First-principles data

## CsLuO₂ [P6₃/mmc]
DFT (LDA) results
relative permittivity ε_r (electronic contribution, averaged over directions): 4.326
long-wavelength index of refraction (isotropic average): 2.080
Δn (n_e − n_o): -0.049

## KNbSe₃ [R3̄]
DFT-PBEsol results
remark: doubtful
relative permittivity ε_r (electronic contribution, averaged over directions): 10.37
long-wavelength index of refraction (isotropic average): 3.220

## Na2ClI [I-42d]
DFT-PBEsol results
relative permittivity ε_r (electronic contribution, averaged over directions): 2.481
long-wavelength index of refraction (isotropic average): 1.575
Δn (n_e − n_o): 0.004

## BaSn₂O₃ [C2/c]
r2SCAN+D3(BJ)-ATM results
relative permittivity ε_r (electronic contribution, averaged over directions): 5.399
long-wavelength index of refraction (isotropic average): 2.324

## CsLaS2O8 [P-3m1]
EV93 results
relative permittivity ε_r (electronic contribution, averaged over directions): 2.384
long-wavelength index of refraction (isotropic average): 1.544
Δn (n_e − n_o): -0.025

## zinc blende AlP [F4̄3m], +3% shear, axes [110] and [001]
DFT (LDA) results
relative permittivity ε_r (electronic contribution, averaged over directions): 8.432
long-wavelength index of refraction (isotropic average): 2.904
experimental value: unstrained AlP (zinc-blende, F-43m): electronic permittivity 7.5; unstrained AlP (zincblende, F-43m): refractive index 3 (at 500 nm)

## K5AuI3Br [Cm]
DFT-r2SCAN results
relative permittivity ε_r (electronic contribution, averaged over directions): 2.864
long-wavelength index of refraction (isotropic average): 1.692

## MgSnBr₆ [R3̄]
EV93 results
relative permittivity ε_r (electronic contribution, averaged over directions): 4.402
long-wavelength index of refraction (isotropic average): 2.098

## YIn₂BiSeS₃ [Pm]
DFT-r2SCAN results
remark: doubtful: the cells may differ in a second way, such as a distortion that only some of them made, so their differences needn't come from the stated change
relative permittivity ε_r (electronic contribution, averaged over directions): 9.803

## Cs3Rb2LiSb2 [R-3m]
N12 results
remark: doubtful
relative permittivity ε_r (electronic contribution, averaged over directions): 7.835
long-wavelength index of refraction (isotropic average): 2.799

## Sr2CuAg3Te4 [C222]
DFT-PBEsol results
remark: doubtful
relative permittivity ε_r (electronic contribution, averaged over directions): 12.26
long-wavelength index of refraction (isotropic average): 3.502

## CuSc₂AsS₂ [I4̄m2]
DFT-PBEsol results
remark: doubtful
relative permittivity ε_r (electronic contribution, averaged over directions): 8.921
long-wavelength index of refraction (isotropic average): 2.987

## BiSb₃O₆ [Pc]
DFT-r2SCAN results
relative permittivity ε_r (electronic contribution, averaged over directions): 4.881
long-wavelength index of refraction (isotropic average): 2.209

## ordered Ba₀.₅Sr₀.₅O₂ [Amm2]
DFT-r2SCAN results
relative permittivity ε_r (electronic contribution, averaged over directions): 2.800
long-wavelength index of refraction (isotropic average): 1.673

## KAgZrF₆ [P312]
DFT (LDA) results
relative permittivity ε_r (electronic contribution, averaged over directions): 2.195
long-wavelength index of refraction (isotropic average): 1.482
Δn (n_e − n_o): -0.087

## Rb₂ZrF₄Cl₂ [C2/m], in the Rb₂TiF₄Cl₂ lattice
DFT-PBEsol results
relative permittivity ε_r (electronic contribution, averaged over directions): 2.540
long-wavelength index of refraction (isotropic average): 1.594